Simulation summary

We ran PBEsol on r2SCAN+rVV10 geometries on a free-standing (10-10) film of 6 cation layers cut from wurtzite (P63mc) AlN (3×2 cell, bare, doped with 1 Lu for Al per 92 Å² cell, dopants in the outermost cation layer) (remark: not checked against measurements) and found that its solution energy (taking up rock-salt LuN and giving off wurtzite AlN) is 0.098 eV per Lu and its doping-induced change in the vacuum level difference (dopant-side surface minus opposite surface) is -0.69 eV.